Calculated properties

| Formula | Space group | System | Functional | Result |
|---|---|---|---|---|
| trigonal Ca2Zn2S3Se | P3m1 | (11-20) surface plane, 6.3 Å film | DFT-LDA | ionization potential (IP) 5.39 eV |
| monoclinic AuCuAl2 | P2_1/m | (100) surface plane, 6.2 Å film | RPBE | work function φ 4.08 eV |
| orthorhombic FeCoNi | Imm2 | (010) surface plane, 3.5 Å film | DFT (PBEsol) | work function φ 4.77 eV |
| ScIn3Te4 | - | (100) film, about 8 Å thick, with Se for the outermost Te | DFT-LDA | electron affinity χ 4.89 eV |
| tetragonal Hf2CN | P4/mmm | - | WC | density of electronic states g(E) within roughly 0.4 eV on either side of the Fermi level 0.229 states/eV per atom |
| rock-salt ScN | Fm-3m | neutral Sc vacancy, 32-atom cell | AM05 | density of electronic states g(E) within roughly 0.4 eV on either side of the Fermi level 0.257 states/eV per atom |
| rhombohedral GaAl3O6 | R3 | Sn replacing Ga, 1 in 4 | DFT-LDA | total magnetic moment per cell 0.926 μB; largest local magnetic moment (spin contribution) 0.132 μB |
| trigonal AlIn2Ga3Sb6 | P31m | - | DFT (PBEsol) | E_f -0.08 eV/atom |